First-principles data

[HSEsol] rutile stannic oxide, niobium-aluminum pair (Nb_Sn–Al_Sn), minimum-energy configuration at every charge state (remark: not checked against measurements): trap level Et − Ev (1+/0) = 0.30 eV, linear pressure coefficient of ε(+1/0) − E_VBM = -6 meV/GPa, pressure derivative of the (+1/0) level depth below the conduction-band minimum = 59 meV/GPa
[DD-r²SCAN] 4H-silicon carbide, gallium-gallium pair (Ga_Si–Ga_Si), minimum-energy configuration at every charge state (remark: the pair may not be bound; not checked against measurements): trap level Et − Ev (1−/2−) = 1.24 eV, linear pressure coefficient of ε(-1/-2) − E_VBM = 4 meV/GPa, pressure derivative of the (-1/-2) level depth below the conduction-band minimum = -1 meV/GPa
[HSE06] low quartz (silicon dioxide), oxygen-zirconium pair (O_i–Zr_Si), minimum-energy configuration at every charge state (remark: not checked against measurements): trap level Et − Ev (0/1−) = 3.67 eV, linear pressure coefficient of ε(0/-1) − E_VBM = 16 meV/GPa, pressure derivative of the (0/-1) level depth below the conduction-band minimum = 89 meV/GPa
[r2SCAN] monoclinic hafnia, sulfur-carbon pair (S_O–C_O), minimum-energy configuration at every charge state (remark: its two charges lie on unlike sites or axes; not checked against measurements): trap level Et − Ev (1+/0) = 2.39 eV, linear pressure coefficient of ε(+1/0) − E_VBM = 6 meV/GPa, pressure derivative of the (+1/0) level depth below the conduction-band minimum = 0 meV/GPa
[DD-r²SCAN] monoclinic IGZO in P2/m, tungsten-tin pair (W_In–Sn_In), cation-ordered, two In sites, one 6-fold O-coordinated at a mean 2.19 Å, the other 6-fold O-coordinated at a mean 2.19 Å, total moment 1 μB (charge +3) and 2 μB (charge +2), metastable at charge +2 (remark: the pair isn't bound at some charges): trap level Et − Ev (3+/2+) = 2.85 eV, trap depth Ec − Et (3+/2+) = 1.23 eV
[DD-r²SCAN] aluminum arsenide, vacancy-silicon pair (V_Al–Si_Al), minimum-energy configuration at every charge state (remark: the spin is unsure; not checked against measurements): trap level Et − Ev (0/1−) = 0.91 eV, linear pressure coefficient of ε(0/-1) − E_VBM = -12 meV/GPa, pressure derivative of the (0/-1) level depth below the conduction-band minimum = -6 meV/GPa
[HSE06] alpha-quartz germania in P3121, vanadium atom occupying a germanium lattice site (remark: less sure for a partly filled d or f shell; the host's gap may be too narrow; this method missed its lab check): trap level Et − Ev (1+/0) = 3.30 eV, trap depth Ec − Et (1+/0) = 2.29 eV, trap level Et − Ev (0/1−) = 4.86 eV, trap depth Ec − Et (0/1−) = 0.72 eV
[HSE06 + a hydrogenic model with r²SCAN's band mass] zinc-blende CdTe in F-43m, Sc on Cd's site (remark: spin-orbit coupling matters here, and is left out; less sure for a partly filled d or f shell; this method missed its lab check): trap level Et − Ev (1+/0) = 1.56 eV, trap depth Ec − Et (1+/0) = 0.01 eV
[r²SCAN+rVV10 with HSE06 band edges + a hydrogenic model with r²SCAN's band mass] BiSbTe3 in P2/m, Ba on Sb's site, an ordered alloy (remark: an unsure finite-size correction; spin-orbit coupling matters here, and is left out; this method missed its lab check): trap level Et − Ev (0/1−) = 0.00 eV, trap depth Ec − Et (0/1−) = 0.60 eV
[HISS] α-Al2O3 in R-3c, Pb on Al's site, net spin 1 μB at charge 0 and 0 μB at charge -1 (remark: this method missed its lab check): trap level Et − Ev (0/1−) = 4.93 eV, trap depth Ec − Et (0/1−) = 4.52 eV
[r²SCAN with HSE06 band edges] rhombohedral yttrium oxyfluoride in R-3m, selenium atom occupying a fluorine lattice site (Se_F) (remark: the host's gap may be too narrow; this method missed its lab check): trap level Et − Ev (1+/1−) = 2.56 eV, trap depth Ec − Et (1+/1−) = 4.08 eV
[DD-RSH-CAM] cubic ordered AlSb0.75As0.25 in P-43m, manganese in an interstitial position (Mn_i), alloy with an ordered atomic arrangement (remark: a lower state may be missing; spin-orbit coupling matters here, and is left out; a less sure level; less sure for a partly filled d or f shell; this method missed its lab check): trap level Et − Ev (2+/1+) = 0.89 eV, trap depth Ec − Et (2+/1+) = 0.59 eV
[HSE06] cubic ordered In0.25Al0.75P in P-43m, lithium atom occupying an indium lattice site (Li_In), alloy with an ordered atomic arrangement (remark: the host's gap may be too narrow): trap level Et − Ev (0/1−) = 0.45 eV, trap depth Ec − Et (0/1−) = 1.95 eV, trap level Et − Ev (1−/2−) = 0.88 eV, trap depth Ec − Et (1−/2−) = 1.53 eV
[r²SCAN with HSE06 band edges] rhombohedral PZT 50/50 in R3m, gold in an interstitial position (Au_i) (remark: a lower state may be missing; spin-orbit coupling matters here, and is left out; less sure for a partly filled d or f shell; the host's gap is unsure): trap level Et − Ev (3+/1+) = 1.51 eV, trap depth Ec − Et (3+/1+) = 2.37 eV, trap level Et − Ev (1+/1−) = 2.71 eV, trap depth Ec − Et (1+/1−) = 1.17 eV
[HISS] silicon, zinc-antimony pair (Zn_Si–Sb_Si), N↑ − N↓ equivalent to 1 μB at q = 0 and 0 μB at q = -1 (remark: this method missed its lab check): trap level Et − Ev (0/1−) = 0.44 eV, trap depth Ec − Et (0/1−) = 0.97 eV
[r²SCAN with HSE06 band edges] ferroelectric LiTaO3 in R3c, Pb on Ta's site (remark: spin-orbit coupling matters here, and is left out; a charge may not be stable; the host's gap is unsure; this method missed its lab check): trap level Et − Ev (1−/3−) = 3.78 eV, trap depth Ec − Et (1−/3−) = 1.66 eV
[r²SCAN with HSE06 band edges] ScAl7N8 in Cm, Au on Al's site, an ordered alloy, on the 2a site with 4 N neighbours at a mean 1.91 Å (remark: spin-orbit coupling matters here, and is left out; less sure for a partly filled d or f shell; the host's gap may be too narrow): trap level Et − Ev (1+/0) = 1.40 eV, trap depth Ec − Et (1+/0) = 3.95 eV, trap level Et − Ev (0/1−) = 2.10 eV, trap depth Ec − Et (0/1−) = 3.24 eV, trap level Et − Ev (1−/2−) = 2.67 eV, trap depth Ec − Et (1−/2−) = 2.68 eV
[rev-vdW-DF2] Si_Se in free-standing monolayer GaSe (remark: such values missed their lab check): trap level Et − Ev (0/1−) = 1.63 eV, trap depth Ec − Et (0/1−) = 0.23 eV, defect level ε(0/-1) with respect to the vacuum level = -4.39 eV, trap level Et − Ev (1−/2−) = 2.28 eV, trap depth Ec − Et (1−/2−) = -0.42 eV, defect level ε(-1/-2) with respect to the vacuum level = -3.73 eV
[DD-RSH-CAM + a hydrogenic model with r²SCAN's band mass] Aurivillius-phase SBT in Cmc21, gadolinium atom occupying a strontium lattice site (Gd_Sr) (remark: this method missed its lab check; 4f levels left out): trap level Et − Ev (1+/0) = 4.43 eV, trap depth Ec − Et (1+/0) = 0.00 eV
[G0W0 from r²SCAN + r²SCAN+rVV10 relaxation energies] MgZnSe2 in P-4m2, interstitial Pt, an ordered alloy (remark: a lower state may be missing; spin-orbit coupling matters here, and is left out; less sure for a partly filled d or f shell; a charge may not be stable; the host's gap may be too narrow; not converged with the cell's size; not checked against measurements): trap level Et − Ev (2+/1+) = 0.69 eV, trap level Et − Ev (1+/0) = 0.92 eV
[r2SCAN] m-zirconium dioxide, technetium atom occupying a zirconium lattice site (Tc_Zr), N↑ − N↓ equivalent to 2 μB at q = +1 and 3 μB at q = 0 (remark: this method missed its lab check): trap level Et − Ev (1+/0) = 1.48 eV, trap depth Ec − Et (1+/0) = 2.67 eV
[G0W0 from r²SCAN + r²SCAN relaxation energies] cubic STO, platinum atom occupying a strontium lattice site (Pt_Sr) (remark: spin-orbit coupling matters here, and is left out; less sure for a partly filled d or f shell; the host's gap is unsure; not converged with the cell's size; not checked against measurements): trap level Et − Ev (1+/0) = 1.23 eV
[HSE06] an adatom of Ti on free-standing monolayer MoS2 (2H) under 2% biaxial compression (remark: the same atoms are lower as another defect; such values missed their lab check): trap level Et − Ev (1+/0) = 1.57 eV, trap depth Ec − Et (1+/0) = 0.93 eV, defect level ε(+1/0) with respect to the vacuum level = -4.71 eV
[r²SCAN with HSE06 band edges] Al8SbAs7 in F-43m, C on Al's site, an ordered alloy, on the 16e site with 3 As + 1 Sb neighbours at a mean 2.49 Å (remark: this method missed its lab check): trap level Et − Ev (1+/0) = 1.15 eV, trap depth Ec − Et (1+/0) = 0.50 eV